{"formula": "Mg on Ga's site with added H near the interface of SiO2 on the polar faces of GaN", "case": "3.5 Å into the GaN from interface 1, the Ga face, (0001), of GaN against SiO2", "xc": "HISS", "remark": "one site in one model; not checked against measurements", "defect passivation energy with a reservoir of H₂ molecules and a mid-gap Fermi level in GaN (negative for an exothermic reaction) [eV]": -0.20}
{"formula": "complex of one oxygen vacancy and 2 hydrogen atoms near the a-ZrO₂/a-SiO₂ interface", "case": "0.3 Å into the amorphous ZrO2 from interface 1", "xc": "HISS", "remark": "one site in one model; a lower structure may be missing; the passivant doesn't stay bonded at the defect; a nearby site is lower; a lower state of another sort isn't counted; an unsure charge correction; not checked against measurements", "reaction energy of passivation with H₂ as the atomic reservoir, EF at midgap of amorphous ZrO₂ (negative if exothermic) [eV]": -0.89}
{"formula": "an O vacancy with added H near the interface of amorphous Al2O3 on amorphous SiO2", "case": "0.5 Å into the amorphous SiO2 from interface 1", "xc": "HSE06 hybrid DFT", "remark": "one site in one model; an unsure charge correction; not checked against measurements", "reaction energy of passivation with H₂ as the atomic reservoir, EF at midgap of amorphous Al₂O₃ (negative if exothermic) [eV]": -1.11}
{"formula": "O on N's site with added H near the interface of Al2SiO5 on GaN(0001)", "case": "4.1 Å into the GaN from interface 1, the Ga face, (0001), of GaN against Al2SiO5", "xc": "HISS", "remark": "one site in one model; its depth differs with its charge; not checked against measurements", "defect passivation energy with a reservoir of H₂ molecules and a mid-gap Fermi level in GaN (negative for an exothermic reaction) [eV]": 0.60}